Calculated properties

When Ac2NiMnO6 (C2/m) is calculated with r2SCAN+U, the magnetization M is 0.50 μB/atom. When BaZnCoF₆ (C2/c, No. 15) is calculated with r2SCAN+U, the magnetization M is 0.33 μB/atom.